Computed values

* α-quartz SiO2 (P3221), P on Si's site next to P on Si's site, charge +1, spin 1/2, about C1 symmetry, nucleus: O with 1 P at 1.57 Å and 1 Si at 1.65 Å, 1.57 Å from the atom with the most spin: PBEsol on HSE06 geometries (remark: this charge is never the stable one) a_iso(¹⁷O) -32.8 MHz, electron–nuclear dipolar coupling constant T for ¹⁷O (A∥ = A_iso + 2T) -7.31 MHz, e²qQ/h for ¹⁷O -7.25 MHz, spin-up minus spin-down electron count in the atom's Voronoi cell 0.044 electrons